Computed values

alpha-TiO (C2/m, No. 12) | DFT-r2SCAN | rigidity modulus: 122 GPa | Young's modulus E: 305 GPa
lithium thorium nitride (Li2ThN2) (P-3, No. 147), NSP calculation | DFT-r2SCAN | rigidity modulus: 67.8 GPa | Young's modulus E: 171 GPa
GaTi4N3 (P63/mmc) | DFT-r2SCAN | rigidity modulus: 158 GPa | Young's modulus E: 381 GPa
Ba-Mg-Bi compound Ba11Mg8Bi14 (C2/m, No. 12) | DFT-r2SCAN | rigidity modulus: 18 GPa | Young's modulus E: 45 GPa